Computed values

We ran HSE06-D3(BJ)//r2SCAN+rVV10 with a ωB97M-V cluster correction on the reaction O-SiH2I* + H → O-SiH2* + HI (ligand's removal by a hydrogen atom; following O-H* + SiH2I2 → O-SiH2I* + HI; the grafted Si is bonded to one O of the surface) on α-cristobalite SiO$_{2}$(101) with a single-silanol density of 4.9 nm⁻² (simulation cell of area 1.63 nm²) (remark: not checked against measurements) and found that its reaction energy (from the separated reactants to the separated products) is 0.48 eV.
When the reaction AlBr* → Al* + Br* on Al-terminated Al3Ta(110) is calculated with RPBE//rev-vdW-DF2 (remark: this method puts whole depositions too far uphill; the surface itself rearranges), the reaction energy (each species adsorbed separately) is -0.36 eV.
We ran r2SCAN+rVV10 on the etch step (*Ge)2GeF2 → the surface without it + GeF2(g) (GeF2 leaving; once the site has reacted with 1 F2) on Si$_{0.5}$Ge$_{0.5}$(100)-(2×1) surface, each dimer atom capped by one F (cell area 1.22 nm²) (remark: not checked against measurements; one random arrangement of the alloy) and found that its reaction energy (to the adsorbed products, before desorption) is 1.38 eV.
When the reaction MoCl5* + B* → MoCl4* + BCl* on Mo(110) is calculated with RPBE//rev-vdW-DF2 (remark: this method puts whole depositions too far uphill), the reaction energy (each species adsorbed separately) is -0.90 eV.
We ran rev-vdW-DF2//r2SCAN+rVV10 on the reaction Si-H* + SiMe3(NMe2) → Si-SiMe3* + HNMe2 (SiMe3(NMe2) = (dimethylamino)trimethylsilane) on Si(100)-(2×1) with H-Si-Si-H surface dimers (one H per dimer atom) (supercell area of 1.18 nm²) (remark: not checked against measurements) and found that its reaction energy (from the separated reactants to the adsorbed products) is -0.25 eV, its reaction energy (from the separated reactants to the separated products) is 0.04 eV and its desorption energy of the gaseous product is 0.29 eV.
We ran r2SCAN+rVV10//rev-vdW-DF2 on CH$_{3}$CH* → CH$_{3}$C* + H* on the Al-terminated θ-CuAl$_{2}$(001) surface (remark: not checked against measurements) and found that its reaction energy (each species adsorbed separately) is 0.56 eV.
When AlH$_{2}$F(a) → AlHF(a) + H(a) on the Rh(111) facet is calculated with rev-vdW-DF2 (remark: this method puts whole depositions too far uphill; a bond is so stretched that an adsorbate may be little more than its pieces), the reaction energy (each species adsorbed separately) is -0.07 eV.
We ran rev-vdW-DF2 on C$_{2}$H$_{6}$* ⟶ 2 CH$_{3}$* on tetragonal MoSi$_{2}$(112) with Si termination (remark: not checked against measurements) and found that its reaction energy (each species adsorbed separately) is -1.24 eV.
We ran r2SCAN+rVV10//rev-vdW-DF2 on CO$_{2}$* → CO* + O* on N/Ti-terminated TiN(100) (remark: not checked against measurements) and found that its reaction energy (each species adsorbed separately) is 0.15 eV.
We ran rev-vdW-DF2//r2SCAN+rVV10 on the reaction O-H* + Hf(NMe2)4 → O-Hf(NMe2)3* + HNMe2 (Hf(NMe2)4 = tetrakis(dimethylamido)hafnium) at a full inhibitor layer of trichloro(propyl)silane (bound by Si(nPr)Cl3 + H* → SiC3H7Cl2* + HCl; 2.5 per nm²) on amorphous HfO$_{2}$ with 6.7 OH per 100 Å² of surface (supercell area of 1.19 nm²) (remark: not checked against measurements; a surface atom is drawn up, over an unknown barrier; one patch of a glass that a learned potential made; other bonds change too; the separated products may be too high) and found that its reaction energy (from the separated reactants to the separated products) is -1.15 eV.
When the surface reaction CH$_{3}$NCH$_{2}$* → CH$_{3}$NCH* + H* on the Al-terminated γ-TiAl(110) surface is calculated with r2SCAN+rVV10//rev-vdW-DF2 (remark: not checked against measurements; the slab's lower magnetic state isn't used), the reaction energy (each species adsorbed separately) is -0.45 eV.
When the reaction [C2H3O2]* + WF6 → F* + [C2H3O2]WF5 at a full inhibitor layer of acetic acid (bound by AcOH + NH2* → C2H3O2* + NH3; 4.3 per nm²) on amorphous Si3N4 with 4.3 NH2 and 4.3 NH per nm² (1.16 nm² cell) is calculated with r2SCAN+rVV10 (remark: not checked against measurements; its edge-sharing tetrahedra may be unusually reactive; one patch of a glass that a learned potential made; the by-product is still bonded; the slab has a lower form), the reaction energy (from the separated reactants to an intermediate that still holds the by-product) is 0.83 eV.
When the reaction Nb(cyclo[CCHCHCHCH])(CO)4* → Nb(CO)4* + cyclo[CCHCHCHCH]* on Si-terminated NbSi2(10-12) is calculated with RPBE//rev-vdW-DF2 (remark: this method puts whole depositions too far uphill; the surface itself rearranges), the reaction energy (each species adsorbed separately) is -1.13 eV.
We ran RPBE//rev-vdW-DF2 on the reaction NH* → H* + N* on Ni(111) (remark: not checked against measurements) and found that its reaction energy (each species adsorbed separately) is 0.35 eV.
When decomposition of adsorbed IrH(PF$_{3}$)$_{3}$ to adsorbed IrH(PF$_{3}$)$_{2}$ and adsorbed PF$_{3}$ on the Ir(111) surface is calculated with r2SCAN+rVV10//rev-vdW-DF2 (remark: this method puts whole depositions too far uphill), the reaction energy (each species adsorbed separately) is -0.61 eV.
We ran r2SCAN+rVV10 on the reaction [I]* + Ru(EtCp)2 → EtCp* + [I]Ru(EtCp) (Ru(EtCp)2 = bis(ethylcyclopentadienyl)ruthenium) at a full inhibitor layer of iodoethane (bound by EtI → C2H5* + I*; 2.7 per nm²), less one molecule per cell, on bare Cu(111) (1.48 nm² cell) (remark: not checked against measurements) and found that its reaction energy (from the separated reactants to the separated products) is 2.55 eV.